Computed values

Formula & Symmetry & Case & Theory & Remark & Result \\
\hline
BaPd2Al & R-3m & Pb_Al, 1/8 substitution & HSE06 hybrid DFT & doubtful: it includes the strain energy of another functional's geometry & substitution energy 0.9 eV \\
HfOsP & P31m & Se_P (next to 6 Hf and 3 Os), 1/9 substitution & r2SCAN meta-GGA & - & substitution energy 2.0 eV \\
CaNiPN & - & (100) film, about 7 Å thick (on the ordered crystal's own axes), with Pb for the outermost Ca & WC & - & density of states within about 0.2 eV of the Fermi level 0.422 states/eV per atom \\
zinc-blende CdTe & - & Pt_Cd, 1/16 substitution & GGA-PBEsol & doubtful & substitution energy 1.7 eV \\
orthorhombic VIr & - & (100) facet, slab thickness = 11.5 Å & MS1 & - & density of states within about 0.2 eV of the Fermi level 1.016 states/eV per atom \\
Ca3AuIn3Ge2 & P-62m & - & PET-OMat-S (machine-learned potential) & - & elastic constant C44 35.74 GPa; Poisson's ratio (Hill average) 0.233; longitudinal speed of sound in a polycrystal 3.930 km/s; transverse speed of sound in a polycrystal 2.320 km/s; elastic Debye temperature 264.2 K \\
Pb4GeTe5 & I4 & - & PET-MAD-S 1.6 (machine-learned potential) & - & volume 34 Å³/atom \\
ordered Sn0.5Ge0.5O2 & C2/m & (001) facet, slab thickness = 14.8 Å & GGA-PBEsol & - & electron affinity 6.0 eV \\
Pt2Si & P31m & Au_Pt (11-fold site), 1/18 substitution & SevenNet-l3i5 (machine-learned potential) & - & substitution energy 0.7 eV \\
ordered CdS0.75Te0.25 & R3m & (11-20) facet, slab thickness = 6.3 Å & GGA-PBEsol & - & surface energy 0.4 J/m2 \\
CaCu2Zn2 & I4/mmm & (100) facet, slab thickness = 4.1 Å & HSE06 hybrid DFT & doubtful: it includes the strain energy of another functional's geometry & surface energy 0.9 J/m2 \\
In5GaSb6 & P2 & neutral In vacancy (site 1 of 3), 24-atom cell & r2SCAN meta-GGA & - & computed gap between filled and empty levels 0.000 eV \\
Hf2ZrS2Se4 & P-3m1 & Sb_Zr, 1/4 substitution & HSE06+D3(BJ) & doubtful: a missing or small moment may come from starting with too little spin, or none & computed gap between filled and empty levels 0.000 eV \\
1T-SiTe2 & - & Ru_Si, 1/9 substitution & PET-MAD-S 1.6 (machine-learned potential) & doubtful: it includes the strain energy of another functional's geometry & substitution energy -0.9 eV \\
Ru5PdGa6 & Immm & - & GGA-PBEsol & - & bulk modulus 218 GPa \\
ScCoH3 & Cmcm & (100) facet, slab thickness = 6.9 Å & r2SCAN meta-GGA & - & ionization energy 3.4 eV \\
CsMgBr3 & P6_3/mmc & (10-10) facet, slab thickness = 19.6 Å & PBEsol+D3(BJ) & - & electron affinity 1.2 eV \\
Y3As2Bi & P-3m1 & (10-10) facet, slab thickness = 14.3 Å & MGGAC & - & work function 4.0 eV \\
Fr2TaCl6 & Fm-3m & (111) facet, slab thickness = 18.0 Å & r2SCAN+SOC & - & work function 3.2 eV \\
BiIn3Te6 & P2_1/m & freestanding sheet, 2 layers thick & v2-sregTM & - & ionization energy 4.5 eV \\
Mg2PdGa3 & P6_3/mmc & - & HSE06 hybrid DFT & doubtful: it includes the strain energy of another functional's geometry & energy of formation -0.4 eV/atom \\
Ti3Ir2Pd & P4/mmm & Ti_Pd⁰, 24-site supercell & HSE06 hybrid DFT & - & density of states within about 0.4 eV of the Fermi level 0.695 states/eV per atom \\
rock-salt InAs & - & Ni_In, 1/16 substitution & r2SCAN meta-GGA & doubtful & substitution energy 0.4 eV \\
Ni2AuCu8 & C2/m & - & r2SCAN meta-GGA & - & lattice constant a 13.08 Å; lattice constant b 3.602 Å; lattice constant c 5.715 Å; density 10.51 g/cm³; mean distance to the nearest neighbour 2.480 Å; β of the conventional cell 105.1 ° \\
Fe5Pb & P2/m & - & PBEsol+DMFT & - & computed band gap 0.0 eV \\
Hf2Ta2GaSi & C2 & - & GGA-PBEsol & - & transverse speed of sound in a polycrystal 2.964 km/s; elastic Debye temperature 378.4 K \\
Sr4In2Au6Sn7Ge & I-42m & - & PET-OMAD-S (machine-learned potential) & - & volume 25 Å³/atom \\
2H-WTe2 & P6_3/mmc & freestanding sheet, 2 layers thick & r2SCAN meta-GGA & - & ionization energy 4.8 eV \\
Mg3Ga2GeO8 & Cm & V_O⁰ (site 1 of 8), 28-site supercell & HSE06 hybrid DFT & - & mean outward shift of the defect site's first shell of neighbours 0.141 Å; largest shift of a host atom 0.371 Å \\
Ta3Mo2Fe & P4/mmm & - & EAM (force field) & - & bulk modulus 198 GPa \\
Sc3Sb2Te & P6_3/mmc & Te_i⁰, 48 atoms per supercell, pure elements as reference & MACE-MPA-0 (machine-learned potential) & - & defect formation energy 3.0 eV \\
FrAu3Se2 & C2/m & - & GGA-PBEsol & - & volume 30 Å³/atom \\